DFT results

Q: What does HISS+SOC give for the (100) surface of SrZnBiSb in I4/mmm (6.7 Å film)?
A: The vacuum work function is 3.81 eV.